HSE06 on r2SCAN geometries predicts that a Ga atom (bonded to 4 O at 1.82 to 1.88 Å) in amorphous In-Ga-Zn-O (In:Ga:Zn = 1:1:2) (non-defective cell, melt-quench realization 7) (remark: such values missed their lab check; a learned potential made the glass) has a ⁷¹Ga quadrupolar coupling constant C_Q of 18.8 MHz. DFT (LDA) predicts that Si/Ti co-substituted Pca2₁ HfO$_{2}$ (Si on 6.25% of cation sites, Ti on 6.25% of cation sites) (zero stress, single Hf$_{28}$Si$_{2}$Ti$_{2}$O$_{64}$ SQS, single domain, axis 1 ∥ long axis, axis 3 ∥ P (fluorite reference)) (remark: not checked against measurements; the polar phase is strongly distorted) has an elastic stiffness coefficient c44 (Voigt notation) of 74 GPa, an elastic stiffness coefficient c55 (Voigt notation) of 36 GPa and an elastic stiffness coefficient c66 (Voigt notation) of 93 GPa. DFT (r2SCAN) predicts that an O atom (bonded to 2 In and 2 Zn; 2.88 Å from the defect) at interstitial H (charge -1; as H on metal; nearest metals Zn at 1.8 Å, In at 2.0 Å, Zn at 2.8 Å, Zn at 3.0 Å and In at 3.0 Å) in amorphous In-Zn-O with In:Zn = 1:2 (remark: such values missed their lab check; a learned potential made the glass; usually not the lowest form at this charge) has a C_Q (e²qQ/h) of ¹⁷O of 2.74 MHz and an asymmetry parameter η of the electric field gradient tensor of 0.31. PBEsol on HSE06 geometries gives Sc on Sn's site in rutile SnO2 (P42/mnm) (charge +1, spin 1, about C2v symmetry) (remark: not a gapped ground state in this method) a N↑ − N↓ summed over all O atoms of 2.07 electrons, a N↑ − N↓ summed over all Sc atoms of -0.02 electrons and a N↑ − N↓ summed over all Sn atoms of -0.05 electrons. r2SCAN on HSE06 geometries predicts that Ag$_\text{Si}$ in 4H-silicon carbide (P6$_{3}$mc, No. 186) (4H polytype, charge -2, spin 1/2, on the hexagonal site of Si, about C1 symmetry, nucleus: Ag with 4 C at 2.14 to 2.16 Å, part of the defect, 2.15 Å from the atom with the most spin) has a local spin population from Voronoi analysis of 0.192 electrons. PBE0-D3(BJ) on r2SCAN+rVV10 geometries gives the reaction Al-O + HCl → Al-Cl + H-O of one molecule with one Al-O bond in non-crystalline Al$_{2}$SiO$_{5}$ (reaction at one typical 1.75 Å bond, where the attacked Al has 4 O ligands and the departing O binds 1 Si and 2 Al at 116° and 150° to that bond) (remark: a learned potential made the glass; the attacked bond doesn't fully break) a calculated Γ-point band gap of the product supercell of 5.98 eV. r2SCAN on r2SCAN+rVV10 geometries gives a freestanding HfO$_{2}$ membrane with (100) faces and 6 cation layers, derived from the polar oIII polymorph (Pca2_1) (polar c direction, nothing adsorbed, each 51 Å² 1×2 cell with 1 O vacancy and 2 Sc in place of Hf, Sc in the top cation plane) (remark: the same calculation in r2SCAN+rVV10 missed its lab check; the doped film is only metastable with the dopants in the middle; includes a rearrangement of a face with the dopants in the middle) an energy of segregation from the centre of the film (negative if favourable) of -0.633 eV per Sc. RPBE//r2SCAN+rVV10 gives the reaction Ga(C2H5)3(g) → Ga(C2H5)2* + C2H5* (dissociative adsorption; Ga(C2H5)2 goes to the In adatom and C2H5 to the In rest atom) at an adatom and the nearest rest atom (bare In and bare In) on clean InN(0001)-(2×2) with In adatoms (1.30 nm² surface cell) (remark: r2SCAN+rVV10 missed its lab check on barriers; a barrierless path may exist; a lower path may exist) an activation energy from the adsorbed state of 0.27 eV, a reverse reaction barrier of 0.35 eV and an overall energy barrier (largest rise from any state to a later one) of 0.52 eV.